Simulation summary

## Cm3CdO4 [No. 221]
DFT-PBEsol results
remark: not the ground state
heat of formation: -2.25 eV per atom

## NbWB [Cmcm]
PET-OMAD-S (machine-learned potential) results
wavenumber of the lowest-lying optical phonon at the Brillouin zone centre (negative if imaginary): 133.4 cm⁻¹

## Sn2GeSi [No. 24], P at the Sn position (P_Sn) (next to 2 Ge and 2 Sn), on 1 of 16 sublattice sites
DFT-r2SCAN results
unit-cell parameter a: 6.054 Å
unit-cell edge length b: 6.060 Å
cell parameter along the c axis: 11.93 Å
⟨d_NN⟩ (dopant site, 4-fold coordination): 2.575 Å
relative change in mean atomic volume: -1.420 %

## SnZn2La5 [No. 140], neutral Sn antisite on the Zn site (Sn_Zn), 32 atoms per supercell
MS-PBEl results
density of states within about 0.4 eV of the Fermi energy: 1.141 states/eV per atom

## RuTaPb2O6 [No. 148]
SevenNet-l3i5 (machine-learned potential) results
c11: 200.2 GPa
c12: 201.4 GPa
c13: 138.6 GPa
c33: 224.1 GPa
c44: 30.42 GPa

## TlNi3O6 [C2/m], (100) surface, 9.4 Å film
DFT-HSE06 results
largest local magnetic moment (spin contribution): 1.009 μ_B

## Y8Si5As [No. 82], neutral As antisite on the Si site (As_Si) (site 1 of 2), 28 atoms per supercell
DFT-r2SCAN results
density of states within about 0.4 eV of the Fermi energy: 0.625 states/eV per atom

## Pt3Ti2Zr3 [No. 193], neutral Pt vacancy defect (Vac_Pt), 32 atoms per supercell
DFT-HSE06 results
density of states within about 0.4 eV of the Fermi energy: 0.696 states/eV per atom

## Mo5S3Se7 [No. 8], Te at the S position (Te_S) (site 2 of 3), with 11.1% tellurium
HSE06+D3(BJ) results
calculated max. energy gap near E_F: 1.453 eV
calculated ε(lowest unoccupied) − ε(highest occupied): 1.453 eV

## InCu4Mg [No. 216], Al at the In position (Al_In), on 1 of 4 sublattice sites
DFT-HSE06 results
energy of substitution: 0.09 eV

## Al4Ni5CoTa2 [No. 139]
DFT-r2SCAN results
alloy formation enthalpy from the P4/mmm parent compounds TaCo3Al2 and TaNi3Al2: 8.968 meV atom⁻¹

## Ga4CuCo5(110) slab [No. 123], d_slab = 4.0 Å
DFT-HSE06 results
calculated band-gap energy: 0.00 eV